DFT results

Compound  Space group  Case  Functional  Remark  Result
zincite (ZnO)  -  manganese dopant on a zinc site (Mn_Zn), 1 × 10^20 defects per cm^3, each with charge +1 and 4 unpaired electrons, no phonon scattering by free carriers  r2SCAN + T-matrix and Boltzmann transport  this method missed its lab check on dopants that give free carriers; the defect's scattering is probably a little low; leaves out scattering by the defect's spin or reorientation; the longest shear waves are probably too slow  average phonon-defect relaxation rate 1/τ at 0.5 THz, force-constant change only 0.082 ns⁻¹; average phonon-defect relaxation rate 1/τ at 1 THz, force-constant change only 0.88 ns⁻¹
alpha-Al2O3  R-3c  C on O's site, neutral, 2 unpaired electrons, 1e20 defects/cm³  HSE06 (partly with r2SCAN force constants) + T-matrix and Boltzmann transport  the same calculation in r2SCAN missed its lab check; leaves out scattering by the defect's spin or reorientation  average phonon-defect relaxation rate 1/τ at 2 THz, force-constant change only 0.12 ns⁻¹; average phonon-defect relaxation rate 1/τ at 3 THz, force-constant change only 0.69 ns⁻¹; average phonon-defect relaxation rate 1/τ at 4 THz, force-constant change only 2.4 ns⁻¹; average phonon-defect relaxation rate 1/τ at 6 THz, force-constant change only 25 ns⁻¹; average phonon-defect relaxation rate 1/τ at 8 THz, force-constant change only 57 ns⁻¹; average phonon-defect relaxation rate 1/τ at 12 THz, force-constant change only 81 ns⁻¹
β-Ga2O3  -  iron at an interstitial site (Fe_i), 1 × 10^20 defects per cm^3, each with charge +3 and 5 unpaired electrons, no phonon scattering by free carriers  PBEsol (partly with r2SCAN force constants) + T-matrix and Boltzmann transport  the same calculation in r2SCAN missed its lab check on dopants that give free carriers; the defect's scattering is probably a little low; leaves out scattering by the defect's spin or reorientation; the longest shear waves are probably too slow; rough, as a distortion around the defect is nearly unstable  average phonon-defect relaxation rate 1/τ at 1 THz, force-constant change only 3.0 ns⁻¹
hexagonal GaN  -  tantalum at an interstitial site (Ta_i), defects of charge +3 at 1 × 10²⁰ cm⁻³, no scattering by free electrons or holes  PBEsol (partly with r2SCAN force constants) + T-matrix and Boltzmann transport  the same calculation in r2SCAN missed its lab check on dopants that give free carriers; the defect's scattering is probably a little low; rough, as a distortion around the defect is nearly unstable  average phonon-defect relaxation rate 1/τ at 1 THz, force-constant change only 5.1 ns⁻¹; average phonon-defect relaxation rate 1/τ at 1.5 THz, force-constant change only 130 ns⁻¹; average phonon-defect relaxation rate 1/τ at 2 THz, force-constant change only 130 ns⁻¹; average phonon-defect relaxation rate 1/τ at 3 THz, force-constant change only 130 ns⁻¹; average phonon-defect relaxation rate 1/τ at 4 THz, force-constant change only 140 ns⁻¹; average phonon-defect relaxation rate 1/τ at 6 THz, force-constant change only 160 ns⁻¹
rutile SnO2  -  nickel at an interstitial site (Ni_i), 1 × 10^20 defects per cm^3, each with charge +2 and 2 unpaired electrons, no phonon scattering by free carriers  r2SCAN + T-matrix and Boltzmann transport  this method missed its lab check on dopants that give free carriers; the defect's scattering is probably a little low; leaves out scattering by the defect's spin or reorientation  average phonon-defect relaxation rate 1/τ at 1.5 THz, force-constant change only 1.8 ns⁻¹; average phonon-defect relaxation rate 1/τ at 2 THz, force-constant change only 6.8 ns⁻¹; average phonon-defect relaxation rate 1/τ at 3 THz, force-constant change only 45 ns⁻¹; average phonon-defect relaxation rate 1/τ at 4 THz, force-constant change only 64 ns⁻¹; average phonon-defect relaxation rate 1/τ at 6 THz, force-constant change only 100 ns⁻¹; average phonon-defect relaxation rate 1/τ at 8 THz, force-constant change only 120 ns⁻¹
diamond cubic Si  Fd-3m  Te on Si's site, neutral, 1e20 defects/cm³  r2SCAN + T-matrix and Boltzmann transport  this method missed its lab check; rough, as its electronic state depends on the k-points; sensitive to a small gap between the defect's levels  average phonon-defect relaxation rate 1/τ at 1 THz, force-constant change only 0.33 ns⁻¹; average phonon-defect relaxation rate 1/τ at 1.5 THz, force-constant change only 2.0 ns⁻¹; average phonon-defect relaxation rate 1/τ at 2 THz, force-constant change only 8.5 ns⁻¹; average phonon-defect relaxation rate 1/τ at 3 THz, force-constant change only 190 ns⁻¹; average phonon-defect relaxation rate 1/τ at 4 THz, force-constant change only 130 ns⁻¹; average phonon-defect relaxation rate 1/τ at 6 THz, force-constant change only 94 ns⁻¹
zinc blende ZnTe  -  hydrogen dopant on a tellurium site (H_Te), q = +1, H relaxed into a vacancy–H_i-like complex, phonon–electron scattering omitted, n_def = 1 × 10^20 cm^-3  r2SCAN + T-matrix and Boltzmann transport  this method missed its lab check on dopants that give free carriers; the defect's scattering is probably a little low  average phonon-defect relaxation rate 1/τ at 0.5 THz, force-constant change only 0.70 ns⁻¹; average phonon-defect relaxation rate 1/τ at 1 THz, force-constant change only 53 ns⁻¹; average phonon-defect relaxation rate 1/τ at 1.5 THz, force-constant change only 79 ns⁻¹; average phonon-defect relaxation rate 1/τ at 2 THz, force-constant change only 83 ns⁻¹
ZnInGaO4  R3m, No. 160  boron dopant on an indium site (B_In), host modeled as ordered, neutral charge state, relaxed off-site geometry similar to B_i + neighboring vacancy, 1E20 defects/cc  PBEsol (partly with r2SCAN force constants) + T-matrix and Boltzmann transport  the same calculation in r2SCAN missed its lab check; the real, disordered material conducts heat much less well  average phonon-defect relaxation rate 1/τ at 1.5 THz, force-constant change only 15 ns⁻¹
cubic BP  -  yttrium dopant on a boron site (Y_B), 1×10²⁰ cm⁻³ defects in the +2 charge state, Y displaced from the lattice site on relaxation, without phonon–carrier scattering  r2SCAN + T-matrix and Boltzmann transport  this method missed its lab check on dopants that give free carriers; rough, as its electronic state depends on the k-points; rough, as an atom is too loosely held to be harmonic; sensitive to a small gap between the defect's levels; its structure depends on the supercell's size  average phonon-defect relaxation rate 1/τ at 1.5 THz, force-constant change only 6.5 ns⁻¹; average phonon-defect relaxation rate 1/τ at 2 THz, force-constant change only 73 ns⁻¹; average phonon-defect relaxation rate 1/τ at 3 THz, force-constant change only 11 ns⁻¹; average phonon-defect relaxation rate 1/τ at 4 THz, force-constant change only 210 ns⁻¹; average phonon-defect relaxation rate 1/τ at 6 THz, force-constant change only 130 ns⁻¹; average phonon-defect relaxation rate 1/τ at 8 THz, force-constant change only 190 ns⁻¹
diamond-cubic Ge  Fd-3m, No. 227  cobalt at an interstitial site (Co_i), 1 × 10^20 defects per cm^3, each with charge +1 and 2 unpaired electrons, no phonon scattering by free carriers  HSE06 (partly with r2SCAN force constants) + T-matrix and Boltzmann transport  the same calculation in r2SCAN missed its lab check on dopants that give free carriers; leaves out scattering by the defect's spin or reorientation  average phonon-defect relaxation rate 1/τ at 0.5 THz, force-constant change only 0.0012 ns⁻¹; average phonon-defect relaxation rate 1/τ at 1 THz, force-constant change only 0.020 ns⁻¹; average phonon-defect relaxation rate 1/τ at 1.5 THz, force-constant change only 0.21 ns⁻¹; average phonon-defect relaxation rate 1/τ at 2 THz, force-constant change only 6.3 ns⁻¹; average phonon-defect relaxation rate 1/τ at 3 THz, force-constant change only 16 ns⁻¹; average phonon-defect relaxation rate 1/τ at 4 THz, force-constant change only 23 ns⁻¹
zinc blende ZnSe  F-43m, No. 216  boron dopant on a selenium site (B_Se), 1 × 10^20 defects per cm^3, each with charge -1 and 2 unpaired electrons, no phonon scattering by free carriers  HSE06 (partly with r2SCAN force constants) + T-matrix and Boltzmann transport  the same calculation in r2SCAN missed its lab check on dopants that give free carriers; the defect's scattering is probably a little low; leaves out scattering by the defect's spin or reorientation; from a small supercell, whose images affect the defect strongly  average phonon-defect relaxation rate 1/τ at 0.5 THz, force-constant change only 0.037 ns⁻¹; average phonon-defect relaxation rate 1/τ at 1 THz, force-constant change only 0.76 ns⁻¹; average phonon-defect relaxation rate 1/τ at 1.5 THz, force-constant change only 9.1 ns⁻¹; average phonon-defect relaxation rate 1/τ at 2 THz, force-constant change only 39 ns⁻¹; average phonon-defect relaxation rate 1/τ at 3 THz, force-constant change only 42 ns⁻¹
beta-Si3N4  P63/m, No. 176  phosphorus at an interstitial site (P_i), charge state +2, 1 unpaired electron, free-carrier scattering neglected, defect concentration 1 × 10²⁰ cm⁻³  r2SCAN + T-matrix and Boltzmann transport  this method missed its lab check on dopants that give free carriers; the defect's scattering is probably a little low; leaves out scattering by the defect's spin or reorientation; this method makes the pure crystal's conductivity far too high  average phonon-defect relaxation rate 1/τ at 2 THz, force-constant change only 1.1 ns⁻¹; average phonon-defect relaxation rate 1/τ at 3 THz, force-constant change only 18 ns⁻¹; average phonon-defect relaxation rate 1/τ at 4 THz, force-constant change only 14 ns⁻¹; average phonon-defect relaxation rate 1/τ at 6 THz, force-constant change only 45 ns⁻¹; average phonon-defect relaxation rate 1/τ at 8 THz, force-constant change only 72 ns⁻¹; average phonon-defect relaxation rate 1/τ at 12 THz, force-constant change only 110 ns⁻¹
c-BN  -  iron dopant on a boron site (Fe_B), 1 × 10^20 defects per cm^3, each with charge -2 and 3 unpaired electrons, no phonon scattering by free carriers  r2SCAN + T-matrix and Boltzmann transport  this method missed its lab check on dopants that give free carriers; the defect's scattering is probably a little low; leaves out scattering by the defect's spin or reorientation  average phonon-defect relaxation rate 1/τ at 3 THz, force-constant change only 0.16 ns⁻¹; average phonon-defect relaxation rate 1/τ at 4 THz, force-constant change only 0.54 ns⁻¹; average phonon-defect relaxation rate 1/τ at 6 THz, force-constant change only 3.2 ns⁻¹; average phonon-defect relaxation rate 1/τ at 8 THz, force-constant change only 15 ns⁻¹; average phonon-defect relaxation rate 1/τ at 12 THz, force-constant change only 250 ns⁻¹; average phonon-defect relaxation rate 1/τ at 16 THz, force-constant change only 170 ns⁻¹
4H-SiC  -  tantalum dopant on a carbon site (Ta_C), 4H crystal with 1E20 cm-3 defects of charge +2 and spin 2S = 1, Ta sitting off the k-type C lattice site, carrier-phonon scattering omitted  HSE06 (partly with r2SCAN force constants) + T-matrix and Boltzmann transport  the same calculation in r2SCAN missed its lab check on dopants that give free carriers; the defect's scattering is probably a little low; leaves out scattering by the defect's spin or reorientation; from a small supercell, whose images affect the defect strongly  average phonon-defect relaxation rate 1/τ at 2 THz, force-constant change only 0.43 ns⁻¹; average phonon-defect relaxation rate 1/τ at 3 THz, force-constant change only 2.4 ns⁻¹; average phonon-defect relaxation rate 1/τ at 4 THz, force-constant change only 9.6 ns⁻¹; average phonon-defect relaxation rate 1/τ at 6 THz, force-constant change only 160 ns⁻¹; average phonon-defect relaxation rate 1/τ at 8 THz, force-constant change only 190 ns⁻¹; average phonon-defect relaxation rate 1/τ at 12 THz, force-constant change only 220 ns⁻¹
α-BeO  -  boron dopant on an oxygen site (B_O), defects of charge -3 at 1 × 10²⁰ cm⁻³, no scattering by free electrons or holes  PBEsol (partly with r2SCAN force constants) + T-matrix and Boltzmann transport  the same calculation in r2SCAN missed its lab check on dopants that give free carriers; the defect's scattering is probably a little low  average phonon-defect relaxation rate 1/τ at 3 THz, force-constant change only 2.0 ns⁻¹; average phonon-defect relaxation rate 1/τ at 4 THz, force-constant change only 7.3 ns⁻¹; average phonon-defect relaxation rate 1/τ at 6 THz, force-constant change only 59 ns⁻¹; average phonon-defect relaxation rate 1/τ at 8 THz, force-constant change only 190 ns⁻¹; average phonon-defect relaxation rate 1/τ at 12 THz, force-constant change only 210 ns⁻¹; average phonon-defect relaxation rate 1/τ at 16 THz, force-constant change only 260 ns⁻¹